DFT results

DFT-r2SCAN run on TaCdZnN₃ (C2/m) (remark: doubtful: the cell and its end members may not have kept one structure) finished: mixing enthalpy with respect to C2/m Cd₂TaN₃ and C2/m Zn₂TaN₃ = 8.579 meV atom⁻¹